Computed values

## InGaZnO₄ (amorphous), Zn atom (bonded to 4 O; 3.01 Å from the defect) at an O vacancy (charge +2; the missing O was bonded to 3 In; nearest metals In at 2.1 Å, In at 2.2 Å, In at 2.2 Å, Zn at 3.0 Å and In at 3.2 Å)
HSE06 on r²SCAN geometries results
remark: such values missed their lab check; a learned potential made the glass
⁶⁷Zn C_Q: 25.3 MHz